Simulation summary

r2SCAN+rVV10 predicts that In/Cu(100) (single adatom) (remark: this method missed its lab check on metal adatoms) has an adsorption energy from the free atom (negative if bound) of -3.124 eV.